Simulation summary

Formula, System, Theory, Remark, Core-level C 1s binding-energy shift (relative to C bonded to 3 H and Si in gaseous SiMe2Cl2) [eV]
α-cristobalite SiO₂ (101) with silanol number αOH = 4.9 nm⁻² (single silanols), "C atom (in C2H6ClO3Si; bonded to 3 H and O) of the adsorbed product of the step O-SiMe2Cl* + O3 → O-SiMeCl(OOOMe)* (earlier: SiMe2Cl2 binds at O-H and loses Cl as HCl), adsorption density 0.61 nm⁻²", HSE06 ΔSCF on r2SCAN+rVV10 geometries, not checked against measurements; the product may have lower forms, 1.79